According to r2SCAN+rVV10, CsSmCdTe3 (space group Cmcm) has a ratio of bulk modulus to shear modulus of 1.55, a longitudinal wave speed c_L of 2.63 km/s, a shear-wave speed c_s of 1.55 km/s, an average elastic wave velocity v_m of 1.72 km/s, a T_D of 153 K and a theoretical minimum κ_L of 0.28 W m-1 K-1.
At the DFT (r2SCAN) level, Y2RhIr3Si4 (space group P-4m2) shows a small-sphere absorption in water over the 400–700 nm range of 19 μm²/μm³ and a small-sphere absorption in water over the 700–1350 nm range of 5.8 μm²/μm³.